Simulation summary

Compound, Space group, Case, Theory, Remark, Result
Co2 Ni1 Ru1 Si8, Cm, -, PET-OMat-S (machine-learned potential), -, "Hill-averaged shear modulus GH 39.33 GPa; Hill-averaged Young's modulus 108.8 GPa; Hill-averaged Poisson ratio 0.383; longitudinal wave velocity of the polycrystalline aggregate 6.366 km/s; speed of sound (shear waves, polycrystal) 2.774 km/s; θD^el 390.8 K"
Hf1 S3 Se1 Sn1, Cm, "(001) biaxial strain, ε = -1%", rev-vdW-DF2, doubtful, density of states N(E) averaged over approximately EF ± 0.2 eV 0.159 states/eV per atom